| formula | symmetry | case | experiment | functional | remark | γ$_{surf}$ [J m-2] |
|---|---|---|---|---|---|---|
| SrAl$_{2}$ThO$_{6}$ | I4/mmm | (310) face | - | DFT-r2SCAN | may be polar | 1.84 |
| ScRhB$_{2}$ | Pnma | (210) face | - | DFT-r2SCAN | - | 2.35 |
| MnPdGe | Ima2 | (101) surface | - | DFT-r2SCAN | - | 1.07 |
| Ti$_{14}$W$_{4}$B$_{4}$C$_{17}$ | R-3m | (01-15) face | - | DFT-r2SCAN | - | 3.38 |
| InGeTe2 | R-3m | (10-17) surface | - | r2SCAN+rVV10 | - | 0.39 |
| Cu$_{3}$ScO$_{6}$ | Cmmm | (241) face | - | r2SCAN+U+rVV10 | - | 1.25 |
| In2WO6 | P212121 | (001) surface | - | DFT-r2SCAN | - | 1.30 |
| YB$_{2}$C | Pbam | (021) face | - | DFT-r2SCAN | - | 1.68 |
| defect pyrochlore Pb$_{4}$Ru$_{4}$O$_{13}$ | - | (211) face | - | r2SCAN+rVV10 | - | 1.27 |
| coesite (silica) | - | (010) face | SiO2 (phase not stated): mean surface energy = 0.287 J/m² | DFT-r2SCAN | - | 1.72 |
| Ge$_{3}$AsTe$_{4}$ | Imm2 | (130) face | - | r2SCAN+rVV10 | - | 0.28 |
| PdPtRu$_{2}$Te$_{8}$ | P-1 | (101) face | - | r2SCAN+rVV10 | - | 0.81 |
| UTaC$_{2}$ | Pnma | (012) face | - | DFT-r2SCAN | - | 2.57 |
| TbCuTeS | P2$_{1}$/c | (110) face | - | DFT-r2SCAN | - | 0.51 |
| WC-type zirconium monosulfide | - | (20-21) face | - | r2SCAN+rVV10 | - | 1.98 |
| Sb$_{8}$Te$_{3}$ | R-3m | (0001) face | - | r2SCAN+D4 | - | 0.15 |
| Pt5InSi | P4/mmm | (112) surface | - | DFT-r2SCAN | - | 1.64 |
| Ga5SbAs4 | P21 | (001) surface | - | r2SCAN+rVV10 | - | 0.72 |
| Ta$_{4}$RePt$_{2}$ | I4/mmm | (001) face | - | DFT-PBEsol | - | 2.25 |
| Rh2ZnGe | Fm-3m | (211) surface | - | DFT-r2SCAN | - | 1.46 |
| Au$_{2}$Zn | P-3m1 | (0001) face | - | DFT-r2SCAN | - | 0.85 |
| germanium disulfide | I-42d | (100) face | - | DFT-r2SCAN | - | 0.25 |
| Ca$_{3}$Al$_{2}$Te$_{2}$O$_{12}$ | P1 | (001) face | - | DFT-r2SCAN | - | 1.18 |
| Co$_{5}$Pt$_{4}$ | I4/mmm | (103) face | - | DFT-r2SCAN | - | 2.18 |